{"formula": "Ca₃Cu₂Zn₂P₄", "sg": "P3̄m1", "case": "-3% uniaxial strain along [0001]", "xc": "r2SCAN+rVV10", "E(ε) − E(0) [meV atom⁻¹]": 5.820, "tension-positive uniaxial stress [GPa]": -3.376}
{"formula": "AlBN₂", "sg": "Pmn2₁", "case": "-1.5% biaxial strain in the (001) plane", "xc": "PET-MAD-S 1.6+D3(BJ) (machine-learned potential)", "E(ε) − E(0) [meV atom⁻¹]": 6.914, "average in-plane stress (σxx + σyy)/2 (tensile > 0) [GPa]": -9.528}
{"formula": "Sc₂S₃", "sg": "R3̄c", "case": "+1.6% biaxial strain in the (11-20) plane", "xc": "LDA", "E(ε) − E(0) [meV atom⁻¹]": 3.941, "average in-plane stress (σxx + σyy)/2 (tensile > 0) [GPa]": 1.959}
{"formula": "ordered In₁.₅Ga₀.₅NAs", "sg": "Cm", "case": "-0.5% biaxial strain in the (010) plane", "xc": "PET-MAD-S 1.6+D3(BJ) (machine-learned potential)", "E(ε) − E(0) [meV atom⁻¹]": 0.515, "average in-plane stress (σxx + σyy)/2 (tensile > 0) [GPa]": -0.859}
{"formula": "BiSbIn2O6", "sg": "Pmn21", "case": "+2% uniaxial strain along [001], other dimensions held", "xc": "optB88-vdW", "E(ε) − E(0) [meV atom⁻¹]": 3.061, "tension-positive uniaxial stress [GPa]": 3.532}
{"formula": "TiIrCoGe", "sg": "I4̄m2", "case": "+2% uniaxial strain along [001], other dimensions held", "xc": "PBEsol", "E(ε) − E(0) [meV atom⁻¹]": 5.824, "tension-positive uniaxial stress [GPa]": 7.027}
{"formula": "ordered Ba₀.₅Sr₀.₅HfO₃", "sg": "R3", "case": "+0.75% shear strain between [0001] and [11-20]", "xc": "PET-OMAD-S (machine-learned potential)", "E(ε) − E(0) [meV atom⁻¹]": 0.140, "shear stress [GPa]": 0.378}
{"formula": "B1 HfN", "case": "+2% biaxial strain in the (111) plane", "xc": "PET-OMat-S (machine-learned potential)", "E(ε) − E(0) [meV atom⁻¹]": 11.50, "average in-plane stress (σxx + σyy)/2 (tensile > 0) [GPa]": 7.855}
{"formula": "BaHBrCl", "sg": "Pm", "case": "-1% biaxial strain in the (001) plane", "xc": "WC", "E(ε) − E(0) [meV atom⁻¹]": 0.744, "average in-plane stress (σxx + σyy)/2 (tensile > 0) [GPa]": -0.411}
{"formula": "MgZn₂SSe₂", "sg": "I4̄m2", "case": "+2% biaxial strain in the (100) plane", "xc": "r²SCAN", "E(ε) − E(0) [meV atom⁻¹]": 6.382, "average in-plane stress (σxx + σyy)/2 (tensile > 0) [GPa]": 2.298}
{"formula": "In₂AlN₃", "sg": "P3m1", "case": "-1% uniaxial strain along [0001]", "xc": "SevenNet-0+D3(BJ) (machine-learned potential)", "E(ε) − E(0) [meV atom⁻¹]": 1.140, "tension-positive uniaxial stress [GPa]": -2.617}
{"formula": "Sr2Ru4Si2AsP", "sg": "Amm2", "case": "-3% uniaxial strain along [010]", "xc": "r²SCAN", "remark": "doubtful", "E(ε) − E(0) [meV atom⁻¹]": 13.43}